DFT results

C42H24N4 in P-1 | r2SCAN+rVV10 | conduction-band effective mass 1.90 m_0
MgCrN2 in P6_3/mmc | r2SCAN | conduction-band effective mass 2.00 m_0
EuH2SiO4 in I-42d | r2SCAN | conduction-band effective mass 0.44 m_0
K2AuO2 in I4/mmm | r2SCAN | conduction-band effective mass 8.30 m_0
ZnIn2Se4 in P3m1 | r2SCAN+rVV10 | conduction-band effective mass 0.10 m_0
Ge3As2P in C2/m | r2SCAN+rVV10 | conduction-band effective mass 0.28 m_0
Tl(H2)(SH) in Pmc2_1 | r2SCAN+rVV10 | conduction-band effective mass 0.53 m_0
CuMnBr3 in P21/m | r2SCAN+U+rVV10 | conduction-band effective mass 0.35 m_0